{"formula": "YCu8Al4", "sg": "No. 139", "xc": "r2SCAN", "Im ε_inter at ħω = 3 eV": 13, "Im ε_inter at ħω = 5 eV": 7.1}
{"formula": "MgIn12Bi6", "sg": "No. 166", "xc": "r2SCAN+rVV10", "Im ε_inter at ħω = 0.5 eV": 219, "Im ε_inter at ħω = 0.75 eV": 138, "Im ε_inter at ħω = 1 eV": 79, "Im ε_inter at ħω = 1.25 eV": 51, "Im ε_inter at ħω = 1.5 eV": 37, "Im ε_inter at ħω = 2 eV": 22}
{"formula": "Pa3PuO8", "sg": "Pm-3m", "xc": "r2SCAN+U", "Im ε_inter at ħω = 3 eV": 0.88, "Im ε_inter at ħω = 5 eV": 3.9}
{"formula": "CdBiSb", "sg": "No. 12", "xc": "r2SCAN+rVV10", "Im ε_inter at ħω = 3 eV": 7.8, "Im ε_inter at ħω = 5 eV": 4.1}
{"formula": "V12MoSi3", "sg": "Pmmm", "xc": "r2SCAN", "Im ε_inter at ħω = 3 eV": 21, "Im ε_inter at ħω = 5 eV": 11}
{"formula": "Ba2Zn2Si3", "sg": "No. 63", "xc": "r2SCAN", "Im ε_inter at ħω = 0.5 eV": 26, "Im ε_inter at ħω = 0.75 eV": 17, "Im ε_inter at ħω = 1 eV": 12, "Im ε_inter at ħω = 1.25 eV": 14, "Im ε_inter at ħω = 1.5 eV": 15, "Im ε_inter at ħω = 2 eV": 20}
{"formula": "Heusler Co2MnSi", "xc": "r2SCAN", "Im ε_inter at ħω = 3 eV": 26, "Im ε_inter at ħω = 5 eV": 9.0}
{"formula": "YPdP", "sg": "Pnma", "xc": "r2SCAN", "Im ε_inter at ħω = 3 eV": 14, "Im ε_inter at ħω = 5 eV": 8.0}
{"formula": "Sc2CoAl4Si2", "sg": "No. 139", "xc": "r2SCAN", "Im ε_inter at ħω = 0.5 eV": 24, "Im ε_inter at ħω = 0.75 eV": 26, "Im ε_inter at ħω = 1 eV": 22, "Im ε_inter at ħω = 1.25 eV": 24, "Im ε_inter at ħω = 1.5 eV": 21, "Im ε_inter at ħω = 2 eV": 17}
{"formula": "CaPt2Al5", "sg": "No. 71", "xc": "r2SCAN", "Im ε_inter at ħω = 0.5 eV": 38, "Im ε_inter at ħω = 0.75 eV": 37, "Im ε_inter at ħω = 1 eV": 32, "Im ε_inter at ħω = 1.25 eV": 35, "Im ε_inter at ħω = 1.5 eV": 29, "Im ε_inter at ħω = 2 eV": 18}
{"formula": "CoNi2Sn4", "sg": "C2/m", "xc": "r2SCAN", "Im ε_inter at ħω = 3 eV": 19, "Im ε_inter at ħω = 5 eV": 9.9}
{"formula": "LaNiCuGaSn", "sg": "No. 129", "xc": "r2SCAN", "Im ε_inter at ħω = 3 eV": 10, "Im ε_inter at ħω = 5 eV": 8.3}
{"formula": "zirconium monofluoride (ZrF)", "sg": "No. 166", "xc": "r2SCAN+rVV10", "Im ε_inter at ħω = 0.5 eV": 10, "Im ε_inter at ħω = 0.75 eV": 8.6, "Im ε_inter at ħω = 1 eV": 7.3, "Im ε_inter at ħω = 1.25 eV": 6.8, "Im ε_inter at ħω = 1.5 eV": 6.5, "Im ε_inter at ħω = 2 eV": 9.8}
{"formula": "Zr2RhPt", "sg": "No. 38", "xc": "r2SCAN", "Im ε_inter at ħω = 0.5 eV": 63, "Im ε_inter at ħω = 0.75 eV": 45, "Im ε_inter at ħω = 1 eV": 35, "Im ε_inter at ħω = 1.25 eV": 29, "Im ε_inter at ħω = 1.5 eV": 23, "Im ε_inter at ħω = 2 eV": 20}
{"formula": "CaNi4As3", "sg": "No. 123", "xc": "r2SCAN", "Im ε_inter at ħω = 3 eV": 9.8, "Im ε_inter at ħω = 5 eV": 6.9}
{"formula": "VRh2Cu", "sg": "No. 225", "xc": "r2SCAN", "Im ε_inter at ħω = 0.5 eV": 76, "Im ε_inter at ħω = 0.75 eV": 64, "Im ε_inter at ħω = 1 eV": 57, "Im ε_inter at ħω = 1.25 eV": 52, "Im ε_inter at ħω = 1.5 eV": 38, "Im ε_inter at ħω = 2 eV": 50}
{"formula": "BaPd3Al5", "sg": "No. 63", "xc": "r2SCAN", "Im ε_inter at ħω = 3 eV": 9.4, "Im ε_inter at ħω = 5 eV": 4.9}
{"formula": "Ta3Nb4Mo4", "sg": "No. 12", "xc": "r2SCAN", "Im ε_inter at ħω = 0.5 eV": 95, "Im ε_inter at ħω = 0.75 eV": 46, "Im ε_inter at ħω = 1 eV": 34, "Im ε_inter at ħω = 1.25 eV": 27, "Im ε_inter at ħω = 1.5 eV": 26, "Im ε_inter at ħω = 2 eV": 26}
{"formula": "TaCo9Al2", "sg": "No. 123", "xc": "r2SCAN", "Im ε_inter at ħω = 3 eV": 18, "Im ε_inter at ħω = 5 eV": 7.3}
{"formula": "Sc4SnAsTe2", "sg": "No. 10", "xc": "r2SCAN", "Im ε_inter at ħω = 3 eV": 11, "Im ε_inter at ħω = 5 eV": 8.3}
{"formula": "RhPtZn3Sn2", "sg": "No. 194", "xc": "r2SCAN", "Im ε_inter at ħω = 3 eV": 12, "Im ε_inter at ħω = 5 eV": 7.9}
{"formula": "Y10Sn3Sb3", "sg": "No. 189", "xc": "r2SCAN", "Im ε_inter at ħω = 0.5 eV": 38, "Im ε_inter at ħω = 0.75 eV": 24, "Im ε_inter at ħω = 1 eV": 14, "Im ε_inter at ħω = 1.25 eV": 12, "Im ε_inter at ħω = 1.5 eV": 18, "Im ε_inter at ħω = 2 eV": 15}
{"formula": "Pd2PtAl3", "sg": "No. 123", "xc": "r2SCAN", "Im ε_inter at ħω = 0.5 eV": 36, "Im ε_inter at ħω = 0.75 eV": 8.6, "Im ε_inter at ħω = 1 eV": 3.7, "Im ε_inter at ħω = 1.25 eV": 2.0, "Im ε_inter at ħω = 1.5 eV": 1.4, "Im ε_inter at ħω = 2 eV": 1.6}
{"formula": "HfRhPdAu", "sg": "Pmmm", "xc": "r2SCAN", "Im ε_inter at ħω = 3 eV": 32, "Im ε_inter at ħω = 5 eV": 9.0}
{"formula": "Y2MnInC", "sg": "No. 123", "xc": "r2SCAN", "Im ε_inter at ħω = 3 eV": 12, "Im ε_inter at ħω = 5 eV": 4.9}
{"formula": "La4Ni2Hg3", "sg": "No. 10", "xc": "r2SCAN", "Im ε_inter at ħω = 0.5 eV": 80, "Im ε_inter at ħω = 0.75 eV": 55, "Im ε_inter at ħω = 1 eV": 41, "Im ε_inter at ħω = 1.25 eV": 28, "Im ε_inter at ħω = 1.5 eV": 20, "Im ε_inter at ħω = 2 eV": 17}
{"formula": "Au6ZnSb", "sg": "P4/mmm", "xc": "r2SCAN", "Im ε_inter at ħω = 0.5 eV": 86, "Im ε_inter at ħω = 0.75 eV": 64, "Im ε_inter at ħω = 1 eV": 51, "Im ε_inter at ħω = 1.25 eV": 36, "Im ε_inter at ħω = 1.5 eV": 27, "Im ε_inter at ħω = 2 eV": 15}
{"formula": "Ir5CuGa6", "sg": "P2/m", "xc": "r2SCAN", "Im ε_inter at ħω = 0.5 eV": 55, "Im ε_inter at ħω = 0.75 eV": 37, "Im ε_inter at ħω = 1 eV": 23, "Im ε_inter at ħω = 1.25 eV": 30, "Im ε_inter at ħω = 1.5 eV": 26, "Im ε_inter at ħω = 2 eV": 17}
{"formula": "YNiIn2", "sg": "Cmcm", "xc": "r2SCAN", "Im ε_inter at ħω = 0.5 eV": 41, "Im ε_inter at ħω = 0.75 eV": 24, "Im ε_inter at ħω = 1 eV": 27, "Im ε_inter at ħω = 1.25 eV": 28, "Im ε_inter at ħω = 1.5 eV": 30, "Im ε_inter at ħω = 2 eV": 19}
{"formula": "Hf5CuSb3", "sg": "No. 193", "xc": "r2SCAN", "Im ε_inter at ħω = 3 eV": 13, "Im ε_inter at ħω = 5 eV": 12}
{"formula": "LaYTe2", "sg": "No. 160", "xc": "r2SCAN+rVV10", "Im ε_inter at ħω = 0.5 eV": 64, "Im ε_inter at ħω = 0.75 eV": 40, "Im ε_inter at ħω = 1 eV": 38, "Im ε_inter at ħω = 1.25 eV": 16, "Im ε_inter at ħω = 1.5 eV": 7.9, "Im ε_inter at ħω = 2 eV": 3.5}
{"formula": "HfNb3Mo2", "sg": "No. 123", "xc": "r2SCAN", "Im ε_inter at ħω = 0.5 eV": 105, "Im ε_inter at ħω = 0.75 eV": 59, "Im ε_inter at ħω = 1 eV": 35, "Im ε_inter at ħω = 1.25 eV": 34, "Im ε_inter at ħω = 1.5 eV": 35, "Im ε_inter at ħω = 2 eV": 32}